Simulation summary

Within PBEsol, polar o-ZrO2 with 3.12% of the cations replaced by Sn (cell and ions relaxed to zero stress, single Zr31SnO64 SQS cell) is found to have a mean static permittivity (at fixed strain) of 26.3, a static permittivity along the long axis a (at fixed strain) of 22.4, a static permittivity along b (at fixed strain) of 28.7 and a static permittivity along the polar axis c (at fixed strain) of 27.8.

anatase TiO2 with 1 Y for Ti and 1 Ta for Ti in 16 formula units (lowest arrangement found, stress-free, space group P1, the ideal anatase cell's axes a ≤ b, single domain at 0 K and fixed strain) was studied in r²SCAN+rVV10 with PBEsol's Born charges and ε∞ (remark: this method missed its lab check; the cell is polar, so this may be a frozen ferroelectric's response), where its mean static permittivity equals 46.9, its static permittivity along a equals 54.1, its static permittivity along b equals 59.6 and its static permittivity along c equals 27.1.

Within PBEsol, monoclinic (P21/c) Hf0.5Zr0.5O2 with Ti on 6.25% of the cation sites (clamped to the polar phase's (111) plane at +3% biaxial strain, in its own lowest orientation, one quasi-random Hf15Zr15Ti2O64 cell) (remark: not checked against measurements) is found to have a mean static permittivity (at fixed strain) of 22.5, a static permittivity normal to the film (at fixed strain, with its long axis at about 55° to the film's normal, its twofold axis at about 55° to the film's normal and the normal within its obtuse angle) of 22.7, a mean optical permittivity of 5.41, a lowest principal static permittivity (at fixed strain) of 17.4, a middle principal static permittivity (at fixed strain) of 23.8 and a highest principal static permittivity (at fixed strain) of 26.2.

polar orthorhombic (Pca21) ZrO2 with Al on 6.25% of the cation sites, Ce on 3.12% of the cation sites and compensating vacancies on 1.56% of the O sites (stress-free, one quasi-random Zr29Al2CeO63 cell) was studied in HSE06, where its mean static permittivity (at fixed strain) equals 26.6, its static permittivity along the long axis a (at fixed strain) equals 21.4, its static permittivity along b (at fixed strain) equals 27.8 and its static permittivity along the polar axis c (at fixed strain) equals 30.7.

BaSnO3 with the perovskite structure ((111) film biaxially strained by -2%, R-3m structure, pseudo-cubic cell with a ≤ b ≤ c, single domain, clamped at constant strain, 0 K) was studied in r²SCAN+rVV10 with PBEsol's Born charges and ε∞ (remark: not checked against measurements), where its mean static permittivity equals 16.9, its static permittivity normal to the film equals 18.4, its static permittivity along a equals 16.9, its static permittivity along b equals 16.9 and its static permittivity along c equals 16.9.

Within LDA, perovskite SrHfO3 with 1 Si for Hf in 8 formula units (stress-free, space group R-3, pseudocubic axes a ≤ b ≤ c, single domain at 0 K and fixed strain) (remark: the same calculation in r2SCAN+rVV10 missed its lab check) is found to have a mean static permittivity of 36.3, a static permittivity along a of 36.3, a static permittivity along b of 36.3 and a static permittivity along c of 36.3.

O-deficient, Ca-doped monoclinic ZrO2 (P21/c), 3.12% of cation sites holding Ca and 1.56% of O sites empty for charge neutrality (in-plane cell vectors of the polar phase's (111) plane scaled by +3% biaxial strain, own orientation of lowest energy, one special quasi-random Zr31CaO63 cell) was studied in PBEsol (remark: not checked against measurements), where its mean static permittivity (at fixed strain) equals 22.1, its static permittivity normal to the film (at fixed strain, with its long axis at about 55° to the film's normal, its twofold axis at about 55° to the film's normal and the normal within its obtuse angle) equals 22.4, its mean optical permittivity equals 5.37, its lowest principal static permittivity (at fixed strain) equals 18.0, its middle principal static permittivity (at fixed strain) equals 23.3 and its highest principal static permittivity (at fixed strain) equals 24.8.

monoclinic (P21/c) ZrO2 with Si on 18.8% of the cation sites (stress-free, one quasi-random Zr26Si6O64 cell) was studied in HSE06 (remark: a more distorted form of the stress-free monoclinic phase is lower), where its mean static permittivity (at fixed strain) equals 20.5, its lowest principal static permittivity (at fixed strain) equals 17.2, its middle principal static permittivity (at fixed strain) equals 19.8 and its highest principal static permittivity (at fixed strain) equals 24.4.

Within PBEsol, tetragonal (P42/nmc) ZrO2 co-doped with Gd on 6.25% and Ga on 6.25% of the cation sites, with compensating vacancies on 3.12% of the O sites (cell and ions relaxed to zero stress, single Zr28Gd2Ga2O62 SQS cell) (remark: the same calculation in r2SCAN+rVV10 missed its lab check) is found to have a mean static permittivity (at fixed strain) of 33.3, a lowest principal static permittivity (at fixed strain) of 29.4, a middle principal static permittivity (at fixed strain) of 31.1 and a highest principal static permittivity (at fixed strain) of 39.3.

Mg-substituted perovskite CaTiO3 (1 Mg on Ca sites per 8 formula units) (stress-free, space group Pm, pseudocubic axes a ≤ b ≤ c, single domain at 0 K and fixed strain) was studied in r²SCAN+rVV10 with PBEsol's Born charges and ε∞ (remark: this method missed its lab check; the cell is polar, so this may be a frozen ferroelectric's response; r2SCAN+rVV10 overestimates undoped CaTiO3's permittivity), where its mean static permittivity equals 154, its static permittivity along a equals 177, its static permittivity along b equals 209 and its static permittivity along c equals 75.9.

Within r²SCAN, polar o-Hf0.5Zr0.5O2 with 6.25% of the cations replaced by Ge ((001) film, +1% biaxial strain, one Hf15Zr15Ge2O64 SQS) (remark: not checked against measurements) is found to have a mean static permittivity (at fixed strain) of 27.3, a static permittivity normal to the film (at fixed strain) of 29.7, a mean optical permittivity of 4.80, a static permittivity along the long axis a (at fixed strain) of 20.2, a static permittivity along b (at fixed strain) of 31.9 and a static permittivity along the polar axis c (at fixed strain) of 29.7.

Sn-doped tetragonal Hf0.5Zr0.5O2 (P42/nmc) with 12.5% of the cation sites substituted (cell and ions relaxed to zero stress, single Hf14Zr14Sn4O64 SQS cell) was studied in r²SCAN (remark: the same calculation in r2SCAN+rVV10 missed its lab check; the tetragonal cell is distorted, and is tetragonal only on average), where its mean static permittivity (at fixed strain) equals 47.8, its lowest principal static permittivity (at fixed strain) equals 17.3, its middle principal static permittivity (at fixed strain) equals 60.3 and its highest principal static permittivity (at fixed strain) equals 65.6.

monoclinic ZrO2 of space group P21/c doped with Al at a 12.5% cation-site fraction and F at a 6.25% anion-site fraction (cell and ions relaxed to zero stress, single Zr28Al4O60F4 SQS cell) was studied in HSE06, where its mean static permittivity (at fixed strain) equals 18.6, its lowest principal static permittivity (at fixed strain) equals 15.8, its middle principal static permittivity (at fixed strain) equals 19.2 and its highest principal static permittivity (at fixed strain) equals 20.8.

Within r²SCAN+rVV10 with PBEsol's Born charges and ε∞, TiO2:Al,F (rutile, 1 Al_Ti + 1 F_O in 16 f.u.) (energetically preferred among the configurations studied, no residual stress, space group No. 8 (Cm), a ≤ b (ideal rutile host axes), monodomain at 0 K with strain held fixed) (remark: this method missed its lab check; the cell is polar, so this may be a frozen ferroelectric's response; undoped rutile TiO2 comes out much too soft) is found to have a mean static permittivity of 206, a static permittivity along a of 146, a static permittivity along b of 146 and a static permittivity along c of 325.

polar orthorhombic (Pca21) ZrO2 with Mg on 3.12% of the cation sites and compensating vacancies on 1.56% of the O sites ((001) film, 0% biaxial strain, one Zr31MgO63 SQS) was studied in r²SCAN+rVV10 (remark: not checked against measurements), where its mean static permittivity (at fixed strain) equals 24.9, its static permittivity normal to the film (at fixed strain) equals 27.4, its mean optical permittivity equals 4.98, its static permittivity along the long axis a (at fixed strain) equals 21.1, its static permittivity along b (at fixed strain) equals 26.2 and its static permittivity along the polar axis c (at fixed strain) equals 27.4.

Within PBEsol, (Al, Ta)-codoped t-Hf0.5Zr0.5O2 (P42/nmc) with dopants on 12.5% and 12.5% of cation sites, respectively (cell and ions relaxed to zero stress, single Hf12Zr12Al4Ta4O64 SQS cell) (remark: the same calculation in r2SCAN+rVV10 missed its lab check; the tetragonal cell is distorted, and is tetragonal only on average) is found to have a mean static permittivity (at fixed strain) of 26.0, a lowest principal static permittivity (at fixed strain) of 17.7, a middle principal static permittivity (at fixed strain) of 26.0 and a highest principal static permittivity (at fixed strain) of 34.2.